Computed values

La3FeO6 (Cmc21), spins ferromagnetic | optB88-vdW | net magnetization: 0.5 Bohr magnetons per atom
V-Au compound VAu₄ (C2/m, no. 12), biaxial ε_∥ = -1.6%, (001) plane | GGA-PBEsol | net magnetization: 0.0 Bohr magnetons per atom; vs experiment: unstrained VAu4 (I4/m): saturation moment per atom = 0.2 μB (approximate, one of several experimental values)